Compound  Symmetry  Theory  Result
Hf2TaIrO8 (hafnium tantalum iridium oxide)  Cmm2, no. 35  PBEsol  orientationally averaged effective hole mass (harmonic average) 1.605 mₑ; isotropic shear modulus μ (Hill approximation) 81.62 GPa; Young's modulus (Voigt–Reuss–Hill average) 220.6 GPa; isotropic Poisson ratio (VRH) 0.351; longitudinal acoustic velocity (polycrystalline average) 5.958 km/s
SrMg2PAs  P3m1  r²SCAN  heat of formation -1.16 eV atom⁻¹